Computed values

* amorphous InGaZnO4 of low density (4.75 g/cm³), O atom (bonded to 2 In and 2 Zn; 3.16 Å from the defect) at interstitial H (charge -1; as H on metal; nearest metals In at 1.9 Å, Zn at 1.9 Å, In at 2.3 Å, Ga at 3.1 Å and In at 3.3 Å): HSE06 on r²SCAN geometries (remark: such values missed their lab check; a learned potential made the glass; usually not the lowest form at this charge; includes a lasting rearrangement of the glass) ¹⁷O quadrupolar coupling constant C_Q -3.24 MHz